First-principles data

crystal & symmetry & method & remark & minimum first-shell distance around H [Å] & largest H–ligand distance in the first coordination shell [Å] \\
\hline
CsRbH4N2 & Pm & DFT-r2SCAN & - & 1.024 & 1.025 \\
CsHF & #12 & DFT-r2SCAN & doubtful: two programs disagree under PBEsol & 0.753 & 0.753 \\
CH$_{4}$ & #15 & HSE06+D3 & - & 1.088 & 1.089 \\